First-principles data

Crystal	Case	Functional	Remark	Result
wurtzite aluminum nitride	complex formed by Ga substituting for Al and Y substituting for Al, charge 0, atom: N with 2 Al at 1.86 Å, 1 Ga at 1.93 Å and 1 Y at 2.19 Å, 1.9 Å from the defect	PBEsol ΔSCF on r²SCAN geometries	such values missed their lab check	core-level N 1s binding-energy shift (relative to the perfect crystal) -0.31 eV
anatase TiO$_2$(001) hydroxylated to 4.7 terminal OH groups/nm²	N atom (bonded to 3 H, and to Ti of the surface) of intact adsorbed NH3, coverage 0.78 per nm²	PBEsol ΔSCF on r²SCAN+rVV10 geometries	not checked against measurements; the real surface's full reconstruction is left out; at best metastable, as a reacted form is lower	core-level N 1s binding-energy shift (relative to N bonded to 3 H in gaseous NH3) 0.24 eV
SiO$_2$(101) (α-cristobalite, 4.9 F nm⁻²)	N atom (in C2H6N; bonded to 2 C, and to Si of the surface) of reacted ZrCp(NMe2)3 (split into C9H17FN2Zr (with F from the slab, with no bond to the surface) and C2H6N (on Si)), coverage 0.61 per nm²	r²SCAN ΔSCF on r²SCAN+rVV10 geometries	not checked against measurements; other products may be lower	core-level N 1s binding-energy shift (relative to N bonded to 2 C and Zr in gaseous ZrCp(NMe2)3, a mean over 3 such atoms) 1.75 eV; initial-state part of the N 1s shift (relative to N bonded to 2 C and Zr in gaseous ZrCp(NMe2)3, a mean over 3 such atoms) 1.72 eV; final-state (screening) part of the N 1s shift (relative to N bonded to 2 C and Zr in gaseous ZrCp(NMe2)3, a mean over 3 such atoms) 0.03 eV
non-crystalline HfO$_2$ carrying 6.7 fluorine atoms per nm² of surface	N atom (bonded to 3 H, and to Hf of the surface; donating an H bond to F) of intact adsorbed NH3, coverage 0.84 per nm²	PBEsol ΔSCF on r²SCAN+rVV10 geometries	not checked against measurements; one small patch, and a learned potential made the glass; the surface is metastable, as it has a lower form; a bond of the surface opens	core-level N 1s binding-energy shift (relative to N bonded to 3 H in gaseous NH3) 0.78 eV
chlorinated α-Al2O3(0001), with 5.1 terminal Cl and 5.1 bridging OH per nm²	N atom (in C6H18N3Zr; bonded to 2 C and Zr, and to Al of the surface) of the adsorbed product of the step O-H* + Zr(NMe2)4 → O-Zr(NMe2)3* + HNMe2, coverage 0.73 per nm²	HSE06 ΔSCF on r²SCAN+rVV10 geometries	not checked against measurements; the product may have lower forms	core-level N 1s binding-energy shift (relative to N bonded to 2 C and Zr in gaseous Zr(NMe2)4) 3.07 eV
wurtzite gallium nitride	complex formed by Al substituting for Ga and Mg substituting for Ga, charge -1, atom: N with 1 Al at 1.85 Å, 2 Ga at 1.91 to 1.92 Å and 1 Mg at 2.04 Å, 1.9 Å from the defect	HSE06 ΔSCF on r²SCAN geometries	such values missed their lab check	core-level N 1s binding-energy shift (relative to the perfect crystal) -1.16 eV
β-Si3N4(0001) with 6.0 NH2 and 6.0 NH per nm²	N atom (in BClH3N2; bonded to H, B and N) of the adsorbed product of the step N-BCl2* + N2H4 → N-BCl(NHNH2)* + HCl (earlier: BCl3 binds at N-H and loses Cl as HCl), coverage 0.67 per nm²	r²SCAN ΔSCF on r²SCAN+rVV10 geometries	not checked against measurements; the product may have lower forms	core-level N 1s binding-energy shift (relative to N bonded to 2 H and N in gaseous N2H4) -2.52 eV; initial-state part of the N 1s shift (relative to N bonded to 2 H and N in gaseous N2H4) -0.57 eV; final-state (screening) part of the N 1s shift (relative to N bonded to 2 H and N in gaseous N2H4) -1.95 eV